Computed values

Ge(100)-(2×1):H with one H bonded to each Ge of every dimer, band of the C-H stretch of CH3 bonded to N (the higher in wavenumber of 2 such; 2 modes per cell) at the reacting site after the step Ge-H* + SiMe3(NMe2) → Ge-NMe2* + SiHMe3, 1.3 nm² supercell by DFT (PBEsol) (remark: not checked against measurements; the product may have lower forms; rough, from few k-points) => absolute IR intensity A per cell (E ∥ surface, both directions summed) 58 km/mol
hydroxylated α-Al2O3(0001) surface with 15.3 bridging OH groups per nm², band of the Mo-O stretch of O bonded to Al and Mo (mixed with the bend of OH bonded to Mo; one mode per cell) at the reacting site after the step O-MoF5* + H2O → O-MoF4(OH)* + HF (earlier: MoF6 binds at O-H and loses F as HF), 1.4 nm² supercell by DFT (PBEsol) (remark: not checked against measurements; the product may have lower forms) => per-cell infrared absorption intensity for light polarized normal to the surface 130 km/mol
β-Si3N4(0001) (NH2: 6.0 nm⁻², NH: 6.0 nm⁻²), band of the bend of NH bonded to two Si (mixed with the antisymmetric Si-N stretch of NH bonded to two Si; the higher in wavenumber of 2 such; one mode per cell) at the reacting site after the step N-H* + MoF6 → N-MoF5* + HF, 1.5 nm² supercell by DFT (PBEsol) (remark: not checked against measurements; the product may have lower forms; rough, from few k-points) => absolute IR intensity A per cell (E ∥ surface, both directions summed) 360 km/mol
amorphous SiO2 with a surface OH density of 4.1 nm⁻², band of the Si-O stretch of OH bonded to Si (mixed with the motion of the slab's own bonds; the lower in wavenumber of 2 such; one mode per cell) at the reacting site before the step O-H* + Si(nPr)Cl3 → O-Si(nPr)Cl2* + HCl, 1.5 nm² supercell by DFT (PBEsol) (remark: not checked against measurements; one small patch, and a learned potential made the glass; less sure, as it couples to atoms that were held) => per-cell infrared absorption intensity for light polarized normal to the surface 6.9 km/mol
Si(100)-(2×1):H with one H bonded to each Si of every dimer, band of the Si-B stretch of B bonded to two Cl and Si (mixed with the symmetric B-Cl stretch of Cl bonded to B; one mode per cell) at the reacting site after the step Si-H* + BCl3 → Si-BCl2* + HCl, 1.2 nm² supercell by rev-vdW-DF2 (remark: not checked against measurements; the product may have lower forms) => per-cell infrared absorption intensity for light polarized normal to the surface 42 km/mol
(-111) facet of monoclinic HfO2 hydroxylated to 2.3 terminal and 2.3 bridging OH sites per nm², band of the O-H stretch of hydrogen-bonded OH bonded to two Hf (one mode per cell) at the reacting site after the step O-H* + O-HfCl3* → (O)2HfCl2* + HCl (earlier: HfCl4 binds at O-H and loses Cl as HCl), 1.3 nm² supercell by rev-vdW-DF2 (remark: not checked against measurements; the product may have lower forms) => per-cell infrared absorption intensity for light polarized normal to the surface 26 km/mol
Ru(0001), with a full layer of H in fcc hollows, band of the up-and-down vibration of H bonded to three Ru (16 modes per cell), 1.0 nm² supercell by r2SCAN+rVV10 (remark: not checked against measurements) => per-cell infrared absorption intensity for light polarized normal to the surface 2.0 km/mol
clean Si0.75Ge0.25(001)-2×1, band of the rock of SiH2 bonded to two Si (mixed with the motion of the slab's own bonds; torsion of SiH2 bonded to Si; the lower in wavenumber of 2 such; one mode per cell) at the reacting site after the step Si2H6(g) → Si2H5* + H* (at the two atoms of one dimer (bare Si and bare Si)), 2.4 nm² cell by DFT (PBEsol) (remark: not checked against measurements; the product may have lower forms; less sure, as it couples to atoms that were held) => per-cell infrared absorption intensity for light polarized normal to the surface 0.2 km/mol